DFT results

compound  case  method  remark  energy difference between substitutional Sb and the most stable state of Sb there [eV]  E(Sb_Rh + V_Rh pair) − E(most stable Sb state there) [eV]
Sb interface diffusion at the Rh(111) ∥ α-Al2O3(0001) CSL interface (Al-terminated)  matched at 3:1 surface cells, rotated by 30°, Al2O3 strained by -2.2% and -2.2%  r²SCAN  this method missed its lab check; an idealized interface; the cell's two interfaces act on each other across the thin layer  0.00  0.48